DFT-r2SCAN gives trigonal SrCa2Sb2 (strontium calcium antimonide) (P-3m1, No. 164) an orientationally averaged effective hole mass (harmonic average) of 0.506 m0.
DFT-r2SCAN predicts that orthorhombic SrZn2O3 (strontium zinc oxide) (Immm, No. 71) has a calculated electronic band gap of 1.85 eV.
PET-OMAD-S (machine-learned potential) predicts that rock-salt SrS (Fm-3m, No. 225) (+0.8% strain applied along the [111] axis) has an energy relative to the unstrained structure of 0.305 meV per atom and a uniaxial stress (tension positive) of 0.485 GPa.
DFT-r2SCAN predicts that orthorhombic BaY2O4 (barium yttrium oxide) (Cmcm, No. 63) (remark: doubtful) has an orientationally averaged effective hole mass (harmonic average) of 2.553 m0.
PET-OMat-S+D3(BJ) (machine-learned potential) predicts that trigonal AsNO (P32, No. 145) has a V/N of 13.1 Å3/atom.
DFT-HSE06 predicts that monoclinic V4Ni intermetallic (C2/m, No. 12) has an electronic density of states near the Fermi level (within about 0.2 eV) of 0.621 states/eV per atom.
OFR2 gives CaNbP (P4/nmm) a ΔHf of -0.85 eV atom⁻¹.
r2SCAN+D3(BJ) predicts that rhombohedral KNbO3 (+1% (11-20) biaxial strain) has a static dielectric constant of 33.0. In the lab, unstrained KNbO3 (perovskite, Amm2) shows a static permittivity of 700 (298 K).
PET-OMat-S (machine-learned potential) gives rhombohedral Ba2BiTaO6 (barium bismuth tantalum oxide) (R-3, No. 148) (+2% (10-10) biaxial strain) a V/N of 16.5 Å3/atom.
DFT-r2SCAN predicts that trigonal Hf2N (hafnium nitride) (P-3m1, No. 164) (remark: without LO-TO splitting) has a highest phonon wavenumber at q = 0 (without LO–TO splitting) of 501 cm-1.
PBEsol+D3(BJ) gives rhombohedral InAl4PAs4 (R3m, No. 160) an electron band mass of 0.34 m0.
DFT-HSE06 predicts that tetragonal Mg2IrSi2 (magnesium iridium silicide) (P4/mbm, No. 127) has a V/N of 16.0 Å3/atom.